Computed values

tetragonal PtRh [P4/mmm]; r²SCAN; calculated energy band gap 0.0 eV
Y2Fe4Si3Ge [Amm2]; HSE; calculated energy band gap 0.0 eV